DFT results

Cu3Au2Ca2 [C2/m], ε_[001] = +1.2%, uniaxial / SevenNet-0 (machine-learned potential) / cell volume per atom 19.4 A^3/atom
Co3Si2 [R-3m] / MACE-MPA-0 (machine-learned potential) / formation energy from the elements -0.37 eV atom⁻¹
Sc3CP [Cmcm] / PET-OMAD-S (machine-learned potential) / cell volume per atom 16.1 A^3/atom
IrPtBa2Sb2 [P-6m2] / HSE06 hybrid DFT / elastic constant C33 80.16 GPa / elastic constant C44 21.62 GPa / Poisson's ratio (Voigt–Reuss–Hill average) 0.334 / longitudinal sound velocity v_l (polycrystalline) 3.436 km/s / polycrystalline transverse sound velocity 1.715 km/s / Debye temperature Θ_D from the average sound velocity 185.6 K
Sn3MgO4 [I4mm] / SevenNet-0+D3(BJ) (machine-learned potential) / elastic constant C44 2.06 GPa / Poisson's ratio (Voigt–Reuss–Hill average) 0.331
GaAuPdPt [P4mm] / PET-OMAD-S (machine-learned potential) (remark: without LO-TO splitting) / highest Γ-point phonon frequency 220 cm⁻¹
InAl2N2P [P3m1] / PET-OMAD-S (machine-learned potential) / bulk modulus 120 GPa
HgAu2SiS3Se [Cm] / evGW0@r2SCAN / computed minimum vertical band gap 1.086 eV